Simulation summary

DFT (LDA) run on orthorhombic TiNbMn3Fe (#36) finished: volume per atom = 12.0 Å³ per atom
DFT (r2SCAN) run on Sc5InAlN7 (Cm), neutral O interstitial, 28-atom cell finished: computed widest band gap in the vicinity of the Fermi level = 1.353 eV, computed highest occupied to lowest unoccupied eigenvalue gap = 1.353 eV
DFT (PBE) run on Li2TiWO6 (R3), Ta substituting for W, 1 in 4 (remark: doubtful) finished: total spin moment per cell = 0.004 μ_B, maximum local spin moment = 0.000 μ_B
DFT (PBE) run on GeSi2N4 (Pm), neutral N vacancy (site 2 of 8), 28-atom cell finished: maximum local spin moment = 0.198 μ_B
hybrid DFT (HSE06) run on rhombohedral ordered AlTe0.5Se0.5 (#160), Li_{i}^{0}, periodic cell with 28 atoms finished: computed widest band gap in the vicinity of the Fermi level = 1.381 eV, computed highest occupied to lowest unoccupied eigenvalue gap = 0.000 eV, maximum local spin moment = 0.018 μ_B
SevenNet-0 (machine-learned potential) run on hexagonal niobium(IV) sulfide (NbS2) (#194), Vac_{S}^{0}, 24-site supercell, μ_S at the S-rich limit (remark: doubtful: it includes the strain energy of another functional's geometry) finished: formation energy E_f = 2.19 eV
DFT (PBE) run on zinc-blende InSb (F-43m), (110) surface, 11.5 Å film finished: ionization potential = 4.49 eV [expt.: ionisation energy 4.77 eV (single crystal, (110) face, 300 K, p-type, 5e14 cm-3, photoelectric emission)]
DFT (PBE) run on tetragonal cadmium indium selenide (CdIn2Se4) (#121), (101) facet, 15.9 Å thick finished: ionization potential = 5.75 eV
r2SCAN+rVV10 run on bcc elemental iron (#229), H_{i}^{0}, 32 atoms per supercell, pure elements as reference (remark: doubtful: it includes the strain energy of another functional's geometry) finished: formation energy E_f = 0.24 eV
DFT (PBE) run on rhombohedral Fe2ScIn3S8 (#166) finished: formation energy = -0.70 eV atom⁻¹
DFT (PBE) run on rhombohedral ScZnAlO4 (#160) (remark: doubtful: it includes the strain energy of another functional's geometry) finished: formation energy = -2.79 eV atom⁻¹
DFT (r2SCAN) run on tetragonal NaLiSrGeS4 (#82) finished: bulk modulus = 40 GPa
DFT (r2SCAN) run on tetragonal HfAl (#123), H_{i}^{0}, 32-site supercell, μ_Al at the Al-rich limit finished: formation energy E_f = 0.00 eV
DFT (PBEsol) run on hcp palladium(10-10) slab (#194), 9.4 Å thick finished: ⟨d_NN⟩ = 2.654 Å, film thickness (nucleus to nucleus) = 6.941 Å, min. internuclear distance = 2.654 Å
PET-OMAD-S+D3(BJ) (machine-learned potential) run on trigonal ordered GaTe0.5Se0.5 (#164) finished: min. optical phonon freq. at Γ (imag. as negative) = 23.71 cm^-1
PBE+D3(BJ) run on sinoite (disilicon dinitride oxide), (110) facet, 4.7 Å thick finished: electron affinity χ = 3.41 eV
PET-OMat-S+D3(BJ) (machine-learned potential) run on rhombohedral ordered AlP0.8As0.2 (#160), Vac_{Al}^{0} (site 3 of 5), 30 atoms per supercell, pure elements as reference finished: formation energy E_f = 5.11 eV
DFT (LDA) run on zinc monoxide (ZnO), (11-20) facet, 9.9 Å thick (remark: doubtful: it includes the strain energy of another functional's geometry) finished: E_surf = 1.13 J/m²
DFT (PBE) run on WC-type molybdenum monocarbide(11-20) slab, 7.3 Å thick finished: DOS near E_F (about ±0.2 eV) = 0.472 states/eV per atom
SevenNet-0 (machine-learned potential) run on trigonal KAgIn2Se2(11-20) slab (#164), 8.1 Å thick finished: E_surf = 0.24 J/m²
rev-vdW-DF2 run on orthorhombic AlBN2 (#38) finished: volume per atom = 10.7 Å³ per atom
r2SCAN+D3(BJ) run on orthorhombic lanthanum orthoantimonate (LaSbO4) (#60), (100) facet, 8.1 Å thick finished: computed band gap E_g = 3.14 eV
DFT (PBE) run on SrMn2As2 (P-3m1), (11-20) surface, 7.9 Å film (remark: not the ground state; doubtful: it includes the strain energy of another functional's geometry) finished: E_surf = 0.68 J/m²
DFT (PBEsol) run on ε-Ti2N (P42/mnm), (001) surface, 6.1 Å film (remark: doubtful: it includes the strain energy of another functional's geometry) finished: E_surf = 3.06 J/m²